DFT results

Calculations on GaNaGeSe4 in No. 82 with PET-OMAD-S (machine-learned potential) yield an arithmetic mean of the Voigt and Reuss shear moduli of 6.62 GPa, a VRH-averaged elastic modulus E of 17.87 GPa, a c11 of 37.29 GPa, a c12 of 11.90 GPa, a c13 of 15.72 GPa and a c33 of 21.31 GPa.
Calculations on Ta2NbWMo2 in Cmmm with DFT (r2SCAN) yield a ΔHf of -0.14 eV per atom.